Calculated properties

| Compound | Space group | Theory | Result | measured |
|---|---|---|---|---|
| Bi7O5F11 | C2 | r²SCAN+rVV10 | ρ_calc 8.69 g/cc; decomposition energy (negative if stable) -5 meV per atom; cohesive energy 4.07 eV/atom | - |
| LaTe3 | Cmcm | optB86b-vdW | ρ_calc 6.76 g/cc; decomposition energy (negative if stable) -7 meV per atom; DOS at the Fermi level 0.24 per eV per atom | density 6.88 g/cm³ (orthorhombic (pseudotetragonal)) |
| CuCoS4 | P21/c | GGA-PBE | ρ_calc 4.63 g/cc; decomposition energy (negative if stable) 51 meV per atom; cohesive energy 3.70 eV/atom; DOS at the Fermi level 0.30 per eV per atom | - |
| BaAgTeCl | P4/nmm | r²SCAN+rVV10 | ρ_calc 5.92 g/cc; decomposition energy (negative if stable) 2 meV per atom; cohesive energy 4.01 eV/atom | - |
| KFeTe2 | C2/m | r²SCAN | ρ_calc 4.13 g/cc; cohesive energy 3.13 eV/atom | - |
| CrO(OH) | P212121 | r²SCAN+U+rVV10 | ρ_calc 4.58 g/cc | CrO(OH) (bracewellite, Pnma): density 4.286 g/cm³ (X-ray density) |
| LiLaB2O5 | C2221 | r²SCAN | ρ_calc 4.12 g/cc; decomposition energy (negative if stable) 36 meV per atom; cohesive energy 6.53 eV/atom | - |
| Na4ClF5 | R-3m | r²SCAN+rVV10 | ρ_calc 2.77 g/cc; decomposition energy (negative if stable) 27 meV per atom; cohesive energy 3.51 eV/atom | - |
| Li2ZrBr4Cl2 | Cc | r²SCAN | ρ_calc 3.41 g/cc | - |
| NiB2O4 | C2/c | r²SCAN+U | ρ_calc 4.46 g/cc; decomposition energy (negative if stable) -8 meV per atom | - |
| Sr2CoSbO6 | P-1 | r²SCAN+U | ρ_calc 6.06 g/cc; decomposition energy (negative if stable) -2 meV per atom | - |
| TiCl3 | P-31c | r²SCAN+rVV10 | ρ_calc 2.73 g/cc; decomposition energy (negative if stable) -79 meV per atom; cohesive energy 4.20 eV/atom | TiCl3 (hexagonal): density 2.64 g/cm³ (298 K); TiCl3 (phase not stated): cohesive energy 3.93 eV per atom (heats of formation) |
| MoCrB4 | R-3m | r²SCAN | ρ_calc 6.27 g/cc; decomposition energy (negative if stable) 16 meV per atom; cohesive energy 6.03 eV/atom; DOS at the Fermi level 0.35 per eV per atom | - |
| ZnIn2Se4 | I-4 | r²SCAN+rVV10 | ρ_calc 5.41 g/cc; decomposition energy (negative if stable) -19 meV per atom; cohesive energy 3.28 eV/atom | density 5.44 g/cm³ (defect chalcopyrite) |
| Fe4Co3Ga | R-3m | r²SCAN | ρ_calc 8.42 g/cc; decomposition energy (negative if stable) 40 meV per atom; cohesive energy 4.63 eV/atom; DOS at the Fermi level 0.29 per eV per atom | - |
| TaNi2Be | Fm-3m | r²SCAN | ρ_calc 10.73 g/cc; decomposition energy (negative if stable) 150 meV per atom; cohesive energy 5.49 eV/atom; DOS at the Fermi level 0.82 per eV per atom | - |